DFT results

Calculations on the (010) surface of Ho₃SnSe₂ (#71) with r²SCAN+rVV10 yield a vacuum work function of 3.1 eV.
With r²SCAN+rVV10, we obtain for the (130) surface of Zr₃CBi (#63) a vacuum work function of 3.9 eV.
With r²SCAN, we obtain for the (210) surface of YCu (Pm-3m) a vacuum work function of 3.3 eV.
With r²SCAN, we obtain for the (31-1) surface of Ni₅Ge₃ (#15) (no spin) a vacuum work function of 4.8 eV.
Calculations on the (0001) surface of ScSnO₂ (#166) with r²SCAN yield a vacuum work function of 3.0 eV.
Calculations on the (11-21) surface of ω-Zr (#191) with r²SCAN yield a vacuum work function of 3.4 eV. When Zr (phase not stated) is measured, the work function is 4.12 eV (thermal work function, thermionic).
With r²SCAN, we obtain for the (100) surface of NiPdTe (#129) (no spin) a vacuum work function of 4.7 eV.
Calculations on the (150) surface of GdMnAl₄ (#63) with r²SCAN yield a vacuum work function of 3.9 eV.
With r²SCAN+rVV10, we obtain for the (100) surface of Nb5Se8 (C2/m) a vacuum work function of 5.7 eV.
Calculations on the (0001) surface of Pt2GaSi2 (P63/mmc) with r²SCAN yield a vacuum work function of 4.7 eV.
Calculations on the (110) surface of La2Pt3Ge (Pmm2) with r²SCAN yield a vacuum work function of 3.3 eV.
Calculations on the (110) surface of PrB₁₂ (#225) with r²SCAN yield a vacuum work function of 3.9 eV.
Calculations on the (110) surface of RuBe₃ (#139) with r²SCAN yield a vacuum work function of 5.0 eV.
Calculations on the (10-11) surface of Pd₃Se₂ (#155) with r²SCAN yield a vacuum work function of 4.9 eV.
Calculations on the (532) surface of Al12Si (Im-3) with r²SCAN yield a vacuum work function of 4.2 eV.
Calculations on the (210) surface of A15 Nb₃Bi with r²SCAN yield a vacuum work function of 4.0 eV.
Calculations on the (031) surface of Ca₃Ag₂Ga₉ (#59) with r²SCAN yield a vacuum work function of 3.4 eV.
With r²SCAN, we obtain for the (102) surface of Ba₃Pt₂Zn (#62) a vacuum work function of 2.4 eV.
Calculations on the (103) surface of anti-ThCr2Si2-type La₂BiO₂ with r²SCAN yield a vacuum work function of 2.8 eV.
With r²SCAN, we obtain for the (101) surface of Ba4Pd (P2/m) a vacuum work function of 2.4 eV.
Calculations on the (211) surface of Zr₂Si (#140) with GGA-PBEsol yield a vacuum work function of 4.1 eV.
With r²SCAN+rVV10, we obtain for the (010) surface of Tm₂Te₅ (#63) a vacuum work function of 4.9 eV.
Calculations on the (0001) surface of Bi₂InS₄ (#166) with r²SCAN+rVV10 yield a vacuum work function of 5.0 eV.
Calculations on the (103) surface of MnCuAl₂ (#123) with r²SCAN yield a vacuum work function of 4.4 eV.
With r²SCAN, we obtain for the (221) surface of V₃CrIr₄ (#65) a vacuum work function of 4.7 eV.
With r²SCAN, we obtain for the (10-17) surface of Fe₆Ga (#166) a vacuum work function of 4.7 eV.
With r²SCAN, we obtain for the (10-11) surface of Eu₃H (#193) a vacuum work function of 2.7 eV.
Calculations on the (211) surface of MnRh (#221) with r²SCAN yield a vacuum work function of 4.3 eV.
With r²SCAN, we obtain for the (100) surface of Zr₂Ti₃Ge₄ (#62) a vacuum work function of 3.6 eV.
With r²SCAN+rVV10, we obtain for the (103) surface of Sc5Sb4Se (Immm) a vacuum work function of 4.1 eV.
Calculations on the (001) surface of Fe₃Pt₄Ga (#123) with r²SCAN yield a vacuum work function of 4.2 eV.
Calculations on the (103) surface of LuNi2Si2 (I4/mmm) (no spin) with r²SCAN yield a vacuum work function of 4.3 eV.